Q: What does r²SCAN+rVV10 on rescaled r²SCAN geometries give for He migration by the interstitial mechanism in Pd2Si (P-62m) (remark: not checked against measurements)?
A: The migration barrier for 3D diffusion without ZPE correction is 2.03 eV and the 3D diffusion barrier with r2SCAN zero-point correction is 2.03 eV.

Q: What does r²SCAN+rVV10 on rescaled r²SCAN geometries give for migration of the sulfur interstitial in Mo3Si (Pm-3n) (remark: not checked against measurements)?
A: The migration barrier for 3D diffusion without ZPE correction is 0.44 eV and the 3D diffusion barrier with r2SCAN zero-point correction is 0.42 eV.